amorphous Al2O3/amorphous SiO2 heterostructure, O vacancy with added F (charge -1; 1.1 Å into the amorphous Al2O3 from the interface; nearest its centre are F at 0.0 Å, Al at 1.7 Å and Al at 1.8 Å) in a stack | PBEsol on HSE06 geometries (remark: atoms' shifts narrowly missed their lab check; one small model of the interface; atoms move off their sites) | defect-induced initial-state Al 2p core-level shift for one atom 3.2 Å from the defect center -0.44 eV | defect-induced initial-state Al 2p core-level shift for one atom 3.3 Å from the defect center -0.52 eV | defect-induced initial-state O 1s core-level shift for one atom 3.5 Å from the defect center -0.32 eV | defect-induced initial-state Al 2p core-level shift for one atom 3.5 Å from the defect center -0.69 eV
Al2O3 on cation-terminated In0.5Ga0.5As(001), O vacancy (charge +2; 5.8 Å into the amorphous Al2O3 from the interface; nearest its centre are Al at 2.1 Å, O at 2.5 Å and O at 2.5 Å) in a stack | PBEsol on HSE06 geometries (remark: atoms' shifts narrowly missed their lab check; one small model of the interface; the alloy is an ordered stand-in; atoms move off their sites) | defect-induced initial-state Al 2p core-level shift for one atom 3.5 Å from the defect center 0.74 eV | defect-induced initial-state O 1s core-level shift for one atom 3.6 Å from the defect center 0.59 eV | defect-induced initial-state Al 2p core-level shift for one atom 3.8 Å from the defect center 0.62 eV | defect-induced O 1s core-level binding energy shift (initial-state approximation, single atom at 3.9 Å from the defect centre, lower-valued of 2 groups there) 0.92 eV | change in O 1s binding energy on introducing the defect (initial-state model, single atom, higher in value of 2 kinds of site 3.9 Å from the defect centre) 1.37 eV